* InNO2 (#152): GGA-PBEsol conduction-band effective mass 0.59 m0
* PbZnTe2, neutral missing Zn atom in a sheet, supercell size: 36 atoms: HISS (remark: doubtful) valence band maximum below the vacuum level 6.1 eV
* CrRu5Si4 (#123): OFR2 (remark: not the ground state) mean density of states in a window of roughly ±0.2 eV centred on EF 0.318 states/eV per atom, largest on-site spin moment 2.459 μ_B
* TiSi3TaC5 (#156), neutral Li interstitial, supercell size: 40 atoms: WC mean density of states in a window of roughly ±0.4 eV centred on EF 0.197 states/eV per atom
* CrGe2F6 (#2), isolated sheet, 1-layer slab: HSE total magnetic moment per atom 0.4 μB/atom
* Hf3RhCo2 (Cmmm), (100) surface, 9.0 Å film: r²SCAN mean density of states in a window of roughly ±0.2 eV centred on EF 0.580 states/eV per atom
* InSnVBr6 (#149), S replacing Br, 1 in every 18 substituted: HLE17 total spin magnetic moment of the cell 5 μ_B, largest on-site spin moment 2.205 μ_B
* IrPtSi (#216), (110) facet, 9.9 Å thick film: vdW-DF (remark: doubtful: it includes the strain energy of another functional's geometry) surface formation energy 1.8 J/m^2
* K2HfTaO6 (#225), Cs replacing K, 1 in every 8 substituted: AM05 mean density of states in a window of roughly ±0.4 eV centred on EF 0.524 states/eV per atom
* Au4Cu (#139): GGA-PBEsol (remark: doubtful) mean density of states in a window of roughly ±0.4 eV centred on EF 0.263 states/eV per atom
* Fe2CoAl (F-43m), Ga substituting for Al, 1 in 8: GGA-PBEsol mean density of states in a window of roughly ±0.4 eV centred on EF 0.831 states/eV per atom, total spin magnetic moment of the cell 38.99 μ_B, largest on-site spin moment 2.529 μ_B
* AuCoS2 (#13), Pb replacing Au, 1 in every 8 substituted: SCAN+rVV10 (remark: doubtful: it includes the strain energy of another functional's geometry) ΔE_sub 0.3 eV
* ThCr2Si2-type SmCo2Si2, (101) facet, 7.2 Å thick film: GGA-PBEsol E_vac − EF 4.6 eV
* Mg3IrAu2 (#123), (101) facet, 15.0 Å thick film: r2SCAN+SOC mean density of states in a window of roughly ±0.2 eV centred on EF 0.388 states/eV per atom
* Ti3TaSn2 (#164), (10-10) facet, 16.1 Å thick film: rVV10 mean density of states in a window of roughly ±0.2 eV centred on EF 0.922 states/eV per atom
* NaHgPO4 (Cmcm), As substituting for P, 1 in 4: B3LYP theoretical largest gap near EF 3.502 eV, theoretical HOMO-LUMO energy gap ΔEHL 3.502 eV